First-principles data

crystal	functional	d_min(adatom–Rh) at the lowest-energy adsorption site [Å]	adatom height at the lowest-energy site, relative to the outermost atom of the clean surface [Å]	Bader charge at the most stable site [e]	abs(μ_spin) on the adatom (Hirshfeld, lowest site) [μB]	hcp versus fcc hollow energy difference, hcp minus fcc [eV]
W/Rh(111) (single adatom)	GGA-PBEsol	2.28	1.66	0.74	0.00	-0.190